When Sc₂Gd₂BaO₇ (space group P4₂/mnm, #136) is calculated with r²SCAN, the valence-band hole effective mass within the ab plane is 5.5 mₑ and the mh* (∥ c) is 4.0 mₑ.

We ran r2SCAN+rVV10 on BiCsP₂S₆ (space group P2₁, #4) and found that its mean atoms-in-molecules (AIM) basin volume for Cs is 36.7 Å³, its mean atoms-in-molecules (AIM) basin volume for Bi is 22.5 Å³, its mean atoms-in-molecules (AIM) basin volume for P is 11.0 Å³ and its mean atoms-in-molecules (AIM) basin volume for S is 30.1 Å³.

We ran r²SCAN on Pd₄SrSi₄ (space group P4₂/nmc, #137) and found that its N_4d(EF) of Sr in states/(eV·Sr atom) is 0.30, its N_4d(EF) of Pd in states/(eV·Pd atom) is 0.20 and its N_3p(EF) of Si in states/(eV·Si atom) is 0.31.

We ran r²SCAN on ZnPtSc (space group Cmcm, #63) and found that its bandwidth of hyperbolic dispersion is 0.00 eV and its ⟨ε2^inter⟩ (800–2500 nm) is 30.

We ran r²SCAN on In₂La₃ (space group P4/mbm, #127) and found that its ⟨q_Bader⟩(La) is 1.03 e and its ⟨q_Bader⟩(In) is -1.54 e.

We ran r2SCAN+rVV10 on AgPt₃Ba₈ (space group R3̄m, #166) and found that its total spin mag. moment incl. SO coupling is 0.41 μB per formula unit.

When AuCu₂La₈ (space group C2/m, #12) is calculated with r²SCAN, the interband ε2 at 0.5 eV is 92, the interband ε2 at 0.75 eV is 66, the interband ε2 at 1 eV is 51, the interband ε2 at 1.25 eV is 40, the interband ε2 at 1.5 eV is 33 and the interband ε2 at 2 eV is 23.

We ran r2SCAN+rVV10 on iridium-193 Mössbauer spectra of IrRhSr₂ (space group Cm, #8) and found that its δ(Ir) relative to metallic Ir is 2.35 mm/s.

When NiCo (space group R3̄m, #166) is calculated with r²SCAN, the μ_Co is 1.96 Bohr magnetons and the μ_Ni is 0.77 Bohr magnetons. In experiments on NiCo (Fm-3m), the ordered moment is 1.8 μB (for Co, neutron diffraction) and the ordered moment is 0.6 μB (for Ni, neutron diffraction).

When AlTa₅P₂ (space group I4/mcm, #140) is calculated with r²SCAN, the interband ε2 at 3 eV is 15 and the interband ε2 at 5 eV is 12.

When CoY₇I₁₂ (space group R3̄, #148) is calculated with r2SCAN+rVV10, the electron mass m* in the basal (ab) plane is 4.6 mₑ and the effective mass of electrons along the crystallographic c axis is 1.6 mₑ.

When Ga₂RaAs₂O₇ (space group R32, #155) is calculated with HSE, the computed band-gap energy is 5.48 eV.